Calculated properties

Formula  Symmetry  System  Theory  Energy of formation [eV per atom]
AgV3O8  C2/m  -  r2SCAN+rVV10  -2.19
Mg2CdWO6  R3  -  HSE  -2.22
LiLa(CN2)2  P2_1/m  -  r²SCAN  -0.88
In17TcSe27  P1  -  r2SCAN+rVV10  -0.64
LaInO3  Ibca  -  r2SCAN+rVV10  -2.69
HfRh2Au  Fm-3m  -  r²SCAN  -0.60
RhSbSe  P2_13  -  r²SCAN  -0.63
Sc4Nb4(PO4)8(SO4)3(SeO4)  P1  -  r2SCANh  -2.50
Au2O(SeO3)2  Pcca  no spin  r2SCAN+rVV10  -0.45
Ba2TbSbO6  Fm-3m  -  r²SCAN  -2.95
GaAl(PO4)2  C2  -  r²SCAN  -2.58
BaHCl3  P2_1/m  -  r2SCAN+rVV10  -1.98